DFT results

RPBE on r²SCAN geometries run on Zr in P63/mmc, Si on Zr's site at the I2 stacking fault on (0001) (remark: not checked against measurements) finished: segregation energy at the site closest to the fault plane (negative = bound) = -0.342 eV
harmonic transition-state theory on RPBE//rev-vdW-DF2 run on the reaction Mo(acac)* → Mo(CH3C(O)CHC(CH2)O)* + H* on Mo(111), acac: acetylacetonate finished: log10 of the forward rate constant in s⁻¹ at 200 °C = 7.9, log10 of the forward rate constant in s⁻¹ at 300 °C = 8.7, log10 of the forward rate constant in s⁻¹ at 400 °C = 9.3, base-10 logarithm of the per-site reverse rate constant in s⁻¹ at 300 °C and unit coverages = 4.7
RPBE//r²SCAN+rVV10 run on unpassivated monoclinic HfO2(-111) surface, reaction MoO2Cl2 → MoO2Cl* + Cl* (dissociative adsorption), surface supercell of 1.31 nm² (remark: not checked against measurements) finished: E_ads before reaction (negative = bound) = -0.75 eV, reaction energy ΔE, separated reactants → product = -0.85 eV, energy of the product at the best site found, relative to the separated reactants = -0.84 eV
LC-ωPBE-D3(BJ)/SMD//B3LYP-D4 run on aqueous reaction Si(NH2)2(OH)-NHSiH3 + HF + H3O⁺ (Si–N cleavage, silicon nitride cluster model), 3 further explicit waters, etchant at 1 mol/L, its parts already together, a second alternative to the lowest path found, associative path (remark: this method missed its lab check; ωB97M-V's Si-N barriers are far below those from measured etch rates) finished: largest free energy barrier at 25 °C measured from the reactants or any preceding minimum = 40.6 kJ mol⁻¹
r²SCAN ΔSCF run on sinoite (Si2N2O), pair made of O on the N site and B incorporated on the Si sublattice, charge 0, atom: B with 1 O at 1.38 Å and 2 N at 1.47 to 1.50 Å, part of the defect (remark: such values missed their lab check, which had only other elements) finished: B 1s core-level shift with respect to B_Si in the -1 charge state = 1.16 eV, B 1s initial-state CLS vs. B_Si (q = -1) = 1.04 eV, final-state contribution to the B 1s core-level shift relative to B on the Si site in charge state -1 = 0.12 eV
scalar-relativistic PBE0 run on isolated Mg⁰–Sr⁰ atom pair, lowest electronic state found, unrestricted calculation (remark: unlike r2SCAN's) finished: number of spin-up minus spin-down electrons with the atoms 0.7 Å apart = 2, number of spin-up minus spin-down electrons with the atoms 0.8 Å apart = 2, number of spin-up minus spin-down electrons with the atoms 0.9 Å apart = 2, number of spin-up minus spin-down electrons with the atoms 1 Å apart = 2, number of spin-up minus spin-down electrons with the atoms 2.8 Å apart = 0.00
r²SCAN+rVV10 run on hydroxyl-covered MgO(111) bearing 13.1 bridge-bonded OH per nm², Mo atom (in ClMoO2; bonded to 2 O and Cl, and to 3 O of the surface) of the adsorbed product of the step O-H* + MoO2Cl2 → O-MoO2Cl* + HCl, 1.09 nm⁻² coverage (remark: the product may have lower forms) finished: bond length d(Mo-O) = 1.70 Å, bond length d(Mo-Cl) = 2.44 Å, shortest Mo–O bond length to the surface = 1.85 Å, maximum bond length r_max(Mo–O_surf) = 2.42 Å, vertical position with respect to the top non-H surface atom prior to adsorption = 1.6 Å
ωB97X-D3(BJ) run on gaseous CaF2, name: calcium difluoride finished: distance between the central Ca atom and a coordinating F atom = 2.013 Å, F-Ca-F bond angle = 152 deg
HSE06 on r²SCAN geometries run on bulk InAs (F-43m) in which S substitutes for 6.25% of the As (N_S = 1.1×10²¹ cm⁻³), non-SOC calculation, ordered array of charge-neutral dopants, undoped r2SCAN+rVV10 cell parameters (remark: this method missed its lab check; the sampled k-points may miss some valleys) finished: Fermi energy E_F above the valence-band maximum (VBM) = 1.792 eV, blue shift of the absorption edge = 1.529 eV, electron conductivity effective mass = 0.249 m0, unscreened plasma frequency = 2.48 eV
HSE06 run on α-quartz SiO2 in P3221, F on O's site next to interstitial F, charge -1, spin 1/2, about C1 symmetry, nucleus: Si with 3 O at 1.63 to 1.65 Å, with the most spin (remark: this charge is never the stable one; the isotropic part lacks core polarization) finished: ²⁹Si Fermi contact term = -1252 MHz, anisotropic ²⁹Si hyperfine constant b (A∥ = a + 2b) = -54.1 MHz
LDA run on bilayer of GaSe-type In2SSe (S-In-In-Se from the bottom) on InSe in AbbA BccB stacking, atomic planes listed from the bottom, A/B/C for anions, layers strained to share one in-plane unit cell (remark: not checked against measurements) finished: E_v vs. top-surface vacuum level = -5.786 eV, CBM vs. vacuum (top surface) = -4.676 eV
r2SCAN run on amorphous multicomponent oxide with In, Ga and Zn cations in a mole ratio of 5:1:3, O atom (bonded to 3 In and 1 Zn; to 2 In and 2 Zn without the defect; 3.86 Å from the defect) at interstitial H (charge -1; as a hydroxyl; nearest metals Zn at 2.7 Å, In at 2.8 Å, In at 2.8 Å, In at 2.8 Å and Zn at 2.9 Å) (remark: such values missed their lab check; a learned potential made the glass; it may ionize in a larger cell; metals trap two of the electrons, and in HSE06 such forms are almost never as stable as charge +1; includes a lasting rearrangement of the glass) finished: C_Q (e²qQ/h) of ¹⁷O = 2.62 MHz, quadrupolar asymmetry parameter η_Q = 0.43